We ran r2SCAN with a full core hole on an O atom (of a hydroxyl; neighbours Ga at 1.87 Å (which has 4 O), In at 2.22 Å (6 O); H at 0.980 Å; 0.98 Å from the defect) at interstitial H (charge +1; as a hydroxyl; nearest metals Ga at 2.4 Å, In at 2.7 Å, Ga at 2.8 Å, Zn at 2.9 Å and Ga at 2.9 Å) in InGaZnO4 (amorphous, low density, 5.53 g/cm³) (remark: such values missed their lab check; a learned potential made the glass) and found that its change in oxygen K-edge X-ray absorption onset energy from that of the same atom without the defect is 1.81 eV and its shift in the center of gravity of the O K-edge absorption relative to the same atom without the defect is 0.69 eV.